First-principles data

| Compound | Symmetry | Method | Shear modulus [GPa] | Modulus of elasticity [GPa] |
|---|---|---|---|---|
| ZrPt5Al | P4/mmm | DFT (PBEsol) | 97 | 252 |
| La$_{12}$OCl$_{34}$ | P$\bar{1}$ | r2SCAN meta-GGA | 16 | 42 |
| HfTaSiBO$_{8}$ | I$\bar{4}$m2 | r2SCAN meta-GGA | 133 | 342 |
| MnCoPt$_{2}$ | P2/m | r2SCAN meta-GGA | 88 | 228 |
| ScSb$_{5}$O$_{14}$ | P2$_{1}$ | r2SCAN meta-GGA | 92 | 232 |
| Mg$_{8}$TiHg$_{7}$ | P4/mmm | r2SCAN meta-GGA | 28 | 73 |
| (C$_{16}$H$_{17}$ONSe)(C$_{16}$H$_{17}$O$_{2}$N) | P1 | r2SCAN+D4 | 4 | 10 |
| PdCu$_{5}$Sb$_{3}$ | Pmmn | DFT-LDA | 42 | 113 |